{"compound": "LaYSc2Pt4", "space_group": "P4/mmm", "method": "r2SCAN", "remark": "doubtful", "energy of mixing from YScPt2 and LaScPt2 in the P4/mmm structure [meV/atom]": 16.94}